Calculated properties

monoclinic F2Ga8O11 (#12) by r²SCAN+rVV10 -> density 5.86 g/cc, decomposition energy (negative if stable) 46 meV per atom, energy of cohesion 4.89 eV/atom
hexagonal Te5Tl2Zr4 (#194), no spin by r²SCAN+rVV10 -> density 8.04 g/cc, energy of cohesion 4.59 eV/atom, N(EF) 0.43 per eV per atom
tetragonal As2Ni4Zr (#136) by LDA -> density 8.96 g/cc, decomposition energy (negative if stable) -16 meV per atom, N(EF) 0.90 per eV per atom
orthorhombic SeSiSr4Te (#24) by r²SCAN+rVV10 -> density 4.33 g/cc, decomposition energy (negative if stable) 68 meV per atom, energy of cohesion 3.95 eV/atom